Computed values

At the rev-vdW-DF2 level, ruthenium tetroxide (C2/c) ((001) plane strained biaxially by +1%) shows a theoretical smallest direct gap of 2.401 eV.